hexagonal MnPbO3 (P63/mmc) | GGA-PBE | calculated band gap 1.37 eV
cubic ZrP2 (Pa-3) | GGA-PBE | calculated band gap 0.08 eV
monoclinic FeAsSe (P21/c) | r2SCAN meta-GGA | calculated band gap 0.00 eV; vs measured: band gap = 0.6 eV (arsenopyrite type, ceramic, thermal gap, from data at 600-900 K, resistivity versus temperature)
Ti3O (R-3c) | r2SCAN meta-GGA | calculated band gap 0.00 eV
triclinic OsGd2O7 (P-1) | r2SCAN meta-GGA | calculated band gap 1.21 eV
CdBr2 (Pnnm) | HSE06 hybrid DFT | calculated band gap 3.07 eV; vs measured: CdBr2 (R-3m): band gap = 4.5 eV
orthorhombic YCs2Sb2 (Immm) | HSE06 hybrid DFT | calculated band gap 0.57 eV
orthorhombic AuLiNa2S2 (Ibam) | an optimally tuned hybrid with spin-orbit coupling | calculated band gap 4.23 eV
cubic K3SbS4 (I-43m) | r2SCAN meta-GGA | calculated band gap 2.66 eV
GeAs4Te7 (C2/m) | HSE06 hybrid DFT | calculated band gap 0.23 eV
orthorhombic Pd5Ti6As6 (Amm2) | r2SCAN meta-GGA | calculated band gap 0.00 eV
RbLiBeF4 (P63) | DD-r²SCANH with spin-orbit coupling | calculated band gap 13.45 eV